Calculated properties

clean GaN(101̄0) slab, F atom (bonded to Xe, and to Ga of the surface) of intact adsorbed XeF2, adsorption density 1.01 nm⁻² | r²SCAN on r²SCAN+rVV10 geometries (remark: at best metastable, as a reacted form is lower) | Bader charge of F (ground state) -0.68 e
ZnO(101̄0) (wurtzite), fluorinated, 11.9 F per square nanometre, F atom (bonded to 2 Zn of the surface) of reacted MoF6 (split into F5MoO (with O from the slab, on Zn) and F (on Zn)), adsorption density 0.75 nm⁻² | r²SCAN on r²SCAN+rVV10 geometries (remark: the surface is metastable, as it has a lower form; other products may be lower) | Bader charge of F (ground state) -0.76 e | Bader charge of F (with the core hole, counting its charge) -0.05 e | adsorbate's gain of Bader electrons with the core hole (which overstates the charge transfer) 0.22
aminated m-HfO₂(001) (3.8 μ-NH₂ nm⁻², 3.8 μ-OH nm⁻²), F atom (bonded to B) of intact adsorbed BF3, adsorption density 0.95 nm⁻² | r²SCAN on r²SCAN+rVV10 geometries (remark: the surface is metastable, as it has a lower form) | Bader charge of F (ground state) -0.85 e | Bader charge of F (with the core hole, counting its charge) 0.00 e | adsorbate's gain of Bader electrons with the core hole (which overstates the charge transfer) 0.13
bare (0001) face of beta-Si₃N₄, F atom (bonded to Si of the surface; F-surface Si 1.58 Å) of reacted SF6 (split into F2S (on N) and 4 × F (on Si)), adsorption density 0.67 nm⁻² | r²SCAN on r²SCAN+rVV10 geometries (remark: the surface is metastable, as it has a lower form; other products may be lower) | Bader charge of F (ground state) -0.84 e | Bader charge of F (with the core hole, counting its charge) -0.01 e | adsorbate's gain of Bader electrons with the core hole (which overstates the charge transfer) 0.18